Calculated properties

DFT-r2SCAN predicts that InGe2 [I41/amd, No. 141] has a density of 5.43 g/cm³, an energy above competing phases of 115 meV/atom, a cohesive energy of 3.27 eV/atom and a states at Fermi level of 0.26 per eV per atom. DFT-r2SCAN gives Ba2Tl2GeSe5 [P21, No. 4] a density of 5.45 g/cm³, an energy above competing phases of 98 meV/atom and a cohesive energy of 3.63 eV/atom.